crystal, space group, theory, result
BiO3Y, "C2/c, monoclinic", r2SCAN, rms displacement u_rms of O along [100] at T = 298 K 0.113 Å; square root of the b-axis mean-square displacement of O at 298 K 0.112 Å; O c-axis RMS displacement at 298 K 0.104 Å
Si2Zr, "Pnma, orthorhombic", r2SCAN, rms displacement u_rms of Zr along [100] at T = 298 K 0.064 Å; square root of the b-axis mean-square displacement of Zr at 298 K 0.057 Å; Zr c-axis RMS displacement at 298 K 0.056 Å; rms displacement u_rms of Si along [100] at T = 298 K 0.076 Å; square root of the b-axis mean-square displacement of Si at 298 K 0.068 Å; Si c-axis RMS displacement at 298 K 0.071 Å
Fe3Si2O8, P21/c, r²SCAN+U, rms displacement u_rms of O along [100] at T = 298 K 0.081 Å; square root of the b-axis mean-square displacement of O at 298 K 0.074 Å; O c-axis RMS displacement at 298 K 0.076 Å
O5SbTa, "C2/c, monoclinic", r2SCAN, rms displacement u_rms of Ta along [100] at T = 298 K 0.051 Å; square root of the b-axis mean-square displacement of Ta at 298 K 0.063 Å; Ta c-axis RMS displacement at 298 K 0.075 Å; rms displacement u_rms of Sb along [100] at T = 298 K 0.045 Å; square root of the b-axis mean-square displacement of Sb at 298 K 0.052 Å; Sb c-axis RMS displacement at 298 K 0.050 Å